First-principles data

compound & space group & system & theory & result & measured \\
\hline
Mo$_{8}$C$_{3}$P & P422 & - & mBEEF & density of states within about 0.4 eV of the Fermi level 0.640 states/eV per atom & - \\
Fe$_{2}$PdNi$_{6}$ & C2/m & - & DFT-PBEsol & shortest distance between two atoms 2.421 Å & - \\
FeAl (0 0 1) & Imma & thickness t = 12.3 Å & DFT-r2SCAN & mean distance to the nearest neighbour 2.470 Å; distance between the film's outermost nuclei 10.40 Å; shortest distance between two atoms 2.377 Å & - \\
Hf$_{4}$Se (1 0 0) & I$\bar{4}$2d & thickness t = 12.4 Å & DFT-r2SCAN & surface energy 1.6 J/m2 & - \\
CaInCl$_{3}$ & Cmcm & Zn atom occupying an In lattice site (ZnIn), site fraction 1/6 & r²SCAN+rVV10 & calculated widest gap near the Fermi level 1.393 eV; calculated gap between filled and empty levels 1.393 eV & - \\
high-pressure clinoenstatite (MgSiO$_{3}$) & C2/c & As atom occupying a Si lattice site (AsSi), site fraction 1/8 & DFT-HSE06 & calculated widest gap near the Fermi level 2.372 eV; calculated gap between filled and empty levels 2.108 eV; net spin moment of the cell 1 μB; largest spin moment on one atom 0.259 μB & undoped MgSiO3 (enstatite, Pbca): band gap = 8.8 eV (300 K, normal-incidence specular reflectance) \\
Y2In3Al3N8 & P-4 & neutral In-on-Al antisite (site 1 of 2), 32-atom cell & DFT-r2SCAN & calculated widest gap near the Fermi level 1.379 eV; calculated gap between filled and empty levels 1.379 eV & - \\
SnHgCu$_{2}$Te$_{4}$ & I-42m, #121 & point defect I$_\text{Te}$, site fraction 1/16 & r²SCAN+D3(BJ) & substitution energy 0.2 eV & - \\